Calculated properties

freestanding (011)-oriented HfO$_2$ thin film 8 cation layers thick, cut from the ferroelectric orthorhombic Pca2_1 phase, polar c axis, -3% in-plane biaxial strain, unpassivated
functional: r²SCAN+rVV10
remark: this method missed its lab check; it may have no barrier to the lower form; only metastable
interlayer relaxation between cation layers 1 and 2 relative to the bulk (numbered from the positive polar surface): 4.3 %
interlayer relaxation between cation layers 2 and 3 relative to the bulk (numbered from the positive polar surface): -0.6 %
interlayer relaxation between cation layers 3 and 4 relative to the bulk (numbered from the positive polar surface): -2.3 %
interlayer relaxation between cation layers 4 and 5 relative to the bulk (numbered from the positive polar surface): 2.5 %
interlayer relaxation between cation layers 5 and 6 relative to the bulk (numbered from the positive polar surface): -2.8 %
interlayer relaxation between cation layers 6 and 7 relative to the bulk (numbered from the positive polar surface): 8.5 %

self-supporting (112)-cut sheet of tetragonal anatase (I41/amd) TiO$_2$ made up of 8 layers of cations, adsorbate-free
functional: r²SCAN+rVV10
remark: this method missed its lab check
surface relaxation of the metal-layer spacing d_1,2 compared with the bulk crystal (first layer outermost, mean of both surfaces): -2.0 %
surface relaxation of the metal-layer spacing d_2,3 compared with the bulk crystal (first layer outermost, mean of both surfaces): -0.3 %
surface relaxation of the metal-layer spacing d_3,4 compared with the bulk crystal (first layer outermost, mean of both surfaces): -0.3 %
surface relaxation of the metal-layer spacing d_4,5 compared with the bulk crystal (first layer outermost, mean of both surfaces): -0.2 %

free-standing rock-salt (Fm-3m) AlN(110) slab with 9 cation layers, adsorbate-free
functional: r²SCAN+rVV10
remark: this method missed its lab check
surface relaxation of the metal-layer spacing d_1,2 compared with the bulk crystal (first layer outermost, mean of both surfaces): -15.6 %
surface relaxation of the metal-layer spacing d_2,3 compared with the bulk crystal (first layer outermost, mean of both surfaces): 8.8 %
surface relaxation of the metal-layer spacing d_3,4 compared with the bulk crystal (first layer outermost, mean of both surfaces): -3.2 %
surface relaxation of the metal-layer spacing d_4,5 compared with the bulk crystal (first layer outermost, mean of both surfaces): 0.9 %

T-phase (P42/nmc) ZrO$_2$ (110) film with 6 layers of metal ions and vacuum on both sides, indexed with a = 3.6 Å, b = 3.6 Å, c = 5.2 Å, 2 × (O → NH) per 26 Å² on each surface
functional: r²SCAN+rVV10
remark: not checked against measurements; it may have no barrier to the lower form; only metastable
surface relaxation of the metal-layer spacing d_1,2 compared with the bulk crystal (first layer outermost, mean of both surfaces): -4.4 %
surface relaxation of the metal-layer spacing d_2,3 compared with the bulk crystal (first layer outermost, mean of both surfaces): 1.3 %
surface relaxation of the metal-layer spacing d_3,4 compared with the bulk crystal (first layer outermost, mean of both surfaces): 0.2 %

T-phase (P42/nmc) Hf$_{0.5}$Zr$_{0.5}$O$_2$ (101) film with 8 layers of metal ions and vacuum on both sides, indices based on a 3.6 × 3.6 × 5.2 Å unit cell, layered Hf/Zr ordering, 4 adsorbed H$_2$O per face, 45 Å² surface cell
functional: r²SCAN+rVV10
remark: not checked against measurements
surface relaxation of the metal-layer spacing d_1,2 compared with the bulk crystal (first layer outermost, mean of both surfaces): 1.1 %
surface relaxation of the metal-layer spacing d_2,3 compared with the bulk crystal (first layer outermost, mean of both surfaces): 0.3 %
surface relaxation of the metal-layer spacing d_3,4 compared with the bulk crystal (first layer outermost, mean of both surfaces): 0.1 %
surface relaxation of the metal-layer spacing d_4,5 compared with the bulk crystal (first layer outermost, mean of both surfaces): 0.1 %

a free-standing (100) film of 6 cation layers cut from θ (C2/m) Al2O3, indexed on a 11.8 × 2.9 × 5.6 Å cell, at +2% biaxial strain, bare
functional: r²SCAN+rVV10
remark: this method missed its lab check
surface relaxation of the metal-layer spacing d_1,2 compared with the bulk crystal (first layer outermost, mean of both surfaces): -0.1 %
surface relaxation of the metal-layer spacing d_2,3 compared with the bulk crystal (first layer outermost, mean of both surfaces): -1.1 %
surface relaxation of the metal-layer spacing d_3,4 compared with the bulk crystal (first layer outermost, mean of both surfaces): 0.0 %

free-standing (001) nanosheet of β-Ga$_2$O$_3$ (C2/m) containing 6 layers of cations, Miller indices referred to a 12.2 × 3.0 × 5.8 Å cell, 2×1 surface cell, 1 H$_2$O adsorbed per 37 Å² cell on each surface
functional: r²SCAN+rVV10
remark: not checked against measurements
surface relaxation of the metal-layer spacing d_1,2 compared with the bulk crystal (first layer outermost, mean of both surfaces): 0.3 %
surface relaxation of the metal-layer spacing d_2,3 compared with the bulk crystal (first layer outermost, mean of both surfaces): -0.1 %
surface relaxation of the metal-layer spacing d_3,4 compared with the bulk crystal (first layer outermost, mean of both surfaces): -0.2 %